Compound & Space group & Case & Theory & Remark & Result \\
\hline
tetragonal GeO2 & - & Ru on the Ge site, charge 0, spin 1, about D2h symmetry, nucleus: Ru with 6 O at 1.95 Å, part of the defect and with the most spin & r2SCAN on HSE06 geometries & - & site spin magnetisation (Voronoi-cell integration) 1.429 electrons \\
a-Ga-Zn-O (cation ratio Ga:Zn = 1:1) & - & Zn atom (with a share of the trapped electrons; neighbours O at 1.92, 1.99 and 2.00 Å; nearest metal Zn at 2.55 Å; 1.64 Å from the defect) at an O vacancy (charge 0; the missing O was bonded to 1 Ga and 3 Zn; nearest metals Zn at 1.6 Å, Zn at 1.6 Å, Zn at 1.9 Å, Ga at 2.2 Å and Ga at 3.2 Å) & LAK ΔSCF on r2SCAN geometries & not checked against measurements; a learned potential made the glass & ΔE_B(Zn 2p) with respect to the pristine-film Zn average 0.05 eV \\
an O vacancy near the interface of orthorhombic HfO2(100) on amorphous SiO2 & - & 5.0 Å into the amorphous SiO2 from interface 1, total charge 0, reaction: Si-Si + H2O → Si-OH + H-Si & RPBE & one path at one site in one model; may include a change elsewhere in the stack; the start differs between HSE06 and r2SCAN; not checked against measurements & energy change from the isolated neutral site and gaseous H2O to the initial state 0.09 eV \\
TiN(100) surface without adsorbates & - & one impact of a neutral 35 eV Ar atom, perpendicular incidence, aimed at a spot 0.1 Å from the uppermost Ti, trajectory missing an Ti at 0.2 Å depth by 0.10 Å and an N at 2.2 Å depth by 0.10 Å, substrate temperature 0 K, depths below the highest host atom, negative above it & r2SCAN molecular dynamics & one trajectory, not a mean & instantaneous depth of the bombarding particle 37.7 fs into the trajectory -1.21 Å; instantaneous depth of the bombarding particle 55.4 fs into the trajectory -1.86 Å; instantaneous depth of the bombarding particle 71.8 fs into the trajectory -2.52 Å; instantaneous depth of the bombarding particle 88.1 fs into the trajectory -3.19 Å; instantaneous depth of the bombarding particle 104.8 fs into the trajectory -3.87 Å; instantaneous depth of the bombarding particle 119.7 fs into the trajectory -4.49 Å \\
InAlP2 (P-4m2) doped with germanium to 3.4×10²⁰ cm⁻³ (3.12% of the aluminum sites) & - & ordered alloy phase, periodic dopants in the neutral charge state, undoped r2SCAN lattice vectors, spin-orbit effects omitted & LAK on r2SCAN geometries & not checked against measurements & magnetic moment per impurity atom 0.99 μB; magnetic moment of the germanium atom 0.20 μB; spin moment on the atoms adjacent to Ge 0.31 μB \\
O–O-preserving pathway for Ti–N cleavage by H2O2(aq) in a Ti(OH)3-NH2 cluster representing the oxidized surface of titanium nitride & - & 3 additional explicit H₂O, etchant at 1 mol L⁻¹, path starting with binding of the new group at the metal center & r2SCAN-D4/SMD//B3LYP-D4 & this method missed its lab check; in ωB97M-V/SMD it lies below a neighboring minimum, so is no barrier from that side; includes the metal's uptake of water; the metal may hold too few waters & G(TS3, H transfer) − G(isolated reactants) at 25 °C -45.6 kJ mol⁻¹ \\
tetragonal IrO2 & P4_2/mnm, no. 136 & Li on the Ir site & r2SCAN & - & Bader charge on Li 0.90 e; magnetic moment on the Li atom 0 μB; Ω_rel -3.0 Å³; closest Li-O contact 2.01 Å \\
H3O⁺-promoted acid hydrolysis of the Si–O bond of the SiF3–OB(OH)2 cluster in water (model of borosilicate glass) & - & microsolvated by 3 extra waters, 1 mol/L etchant, associative route & ωB97M-V/C-PCM//B3LYP-D4 & this method missed its lab check; probably too high, as the hydronium must stay beside the bond & Gibbs free energy of the reactant complex relative to the separated reactants at 25 °C 50.0 kJ mol⁻¹; free energy of the hydrogen-transfer transition state TS2 with respect to the isolated reactants at 25 °C 79.3 kJ mol⁻¹; Gibbs free energy change from the separated reactants to the second intermediate, an adduct, at 25 °C 79.1 kJ mol⁻¹; G(TS3, H transfer) − G(isolated reactants) at 25 °C 77.2 kJ mol⁻¹ \\
Si0.5Ge0.5(100), with OH on each dimer's Si and H on its Ge, on alternate sides of the row & - & reacted C2H4 (inserted into a surface Ge-Si bond), coverage 0.82 per nm² & r2SCAN on r2SCAN+rVV10 geometries & one random arrangement of the alloy; other products may be lower & ΔVL on adsorption with respect to the adsorbate-free substrate 0.08 eV \\
c-BN & - & Ar at an interstitial site & G0W0@r2SCAN + r2SCAN relaxation energies & the carriers may be the host's own; a lower state may be missing; an unsure finite-size correction; the host's gap may be too narrow; not converged with the cell's size; not checked against measurements & (2+/+) CTL above the VBM 2.99 eV \\
TiB2 & P6/mmm & Mn on B's site, rich limits set by the pure elements or spontaneous vacancies, ignoring other compounds & r2SCAN & not checked against measurements; may not be converged with the cell's size & solution energy of Mn under Ti-rich conditions, relative to bulk Mn 4.44 eV; solution energy of Mn under B-rich conditions, relative to bulk Mn 6.12 eV \\
amorphous indium gallium zinc oxide with an atomic ratio of In:Ga:Zn = 2:1:3 & - & In atom (bonded to 6 O; 3.75 Å from the defect) at an O vacancy holding one H (charge -1; as H on metal; the missing O was bonded to 2 In and 2 Zn; nearest metals In at 2.2 Å, In at 2.3 Å, Zn at 2.4 Å, Ga at 2.9 Å and Zn at 3.0 Å) & r2SCAN & not checked against measurements; a learned potential made the glass; it may ionize in a larger cell; metals trap two of the electrons, and in HSE06 such forms are almost never as stable as charge +1; without the cell's charged background, about 0.2 eV higher per unit of positive charge; with the core hole its sign may differ & initial-state indium 1s core-electron binding energy minus its mean value in the film without defects 0.34 eV; initial-state indium 1s core-electron binding energy minus that of the same atom without the defect 0.03 eV \\